Compound; Case; Functional; Remark; ¹⁷O isotropic hyperfine coupling constant [MHz]; Axial component of the ¹⁷O hyperfine tensor, (A∥ − A_iso)/2 [MHz]
zincite (zinc oxide); vacancy-Ag pair (V_{O}–Ag_{Zn}), charge 0, spin 1/2, about Cs symmetry, nucleus: O with 4 Zn at 1.95 to 1.99 Å, 3.49 Å from the atom with the most spin, mean of 2 alike; r²SCAN on HSE06 geometries; "this charge is never the stable one; in a test radical the isotropic part was over 25% off the all-electron value"; -15.2; -5.29